First-principles data

Ba3Al4O9 (space group P-1), native Ba interstitial (Ba_i), under the most favorable growth conditions for the defect by r²SCAN with HSE06 band edges (remark: further charges may be stable) => ΔE_f(q = +2) with the Fermi energy at the VBM -5.74 eV
GaS (space group P-6m2), H interstitial (H_i), under the most favorable growth conditions for the defect by r²SCAN+rVV10 with HSE06 band edges => ΔE_f(q = +1) with the Fermi energy at the VBM 0.82 eV, ΔE_f(q = 0) with the Fermi energy at the VBM 2.32 eV, ΔE_f(q = -1) with the Fermi energy at the VBM 3.21 eV
CsAs2Se3 (space group Pnma), H interstitial (H_i), under the most favorable growth conditions for the defect by r²SCAN+rVV10 with HSE06 band edges => ΔE_f(q = +1) with the Fermi energy at the VBM 0.44 eV, ΔE_f(q = -1) with the Fermi energy at the VBM 2.28 eV
MgAl2O4 spinel, Si incorporated on the Al sublattice (SiAl), under the most favorable growth conditions for the defect by r²SCAN with HSE06 band edges (remark: further charges may be stable) => ΔE_f(q = +1) with the Fermi energy at the VBM -3.66 eV, ΔE_f(q = -1) with the Fermi energy at the VBM 10.31 eV